Calculated properties

According to r2SCAN on HSE06 geometries, the calcium–silicon complex (Ca$_{Al}$–Si$_{Al}$) in alpha-Al$_{2}$O$_{3}$ (charge +2, spin 1, about C1 symmetry, nucleus: Al with 6 O at 1.80 to 2.20 Å, 2.2 Å from the atom with the most spin) (remark: the isotropic part lacks core polarization) has a ²⁷Al Fermi contact coupling A$_{iso}$ of -8.94 MHz and an axial part b of the aluminum-27 hyperfine interaction (A∥ = A$_{iso}$ + 2b) of 0.14 MHz.
According to G0W0@ωB97X-D3(BJ)//ωB97X-D3(BJ), gaseous Rh(iPr-amd)(CO)2 (name: dicarbonyl(N,N'-diisopropylacetamidinato)rhodium) (remark: not checked against measurements) has a binding energy of occupied level 25, counted from the highest, with levels of like energy grouped of 20.2 eV, a binding energy of occupied level 26, counted from the highest, with levels of like energy grouped of 22.3 eV, a binding energy of occupied level 27, counted from the highest, with levels of like energy grouped of 23.6 eV, a binding energy of occupied level 28, counted from the highest, with levels of like energy grouped of 25.0 eV, a binding energy of occupied level 29, counted from the highest, with levels of like energy grouped of 26.8 eV and a binding energy of occupied level 30, counted from the highest, with levels of like energy grouped of 29.1 eV.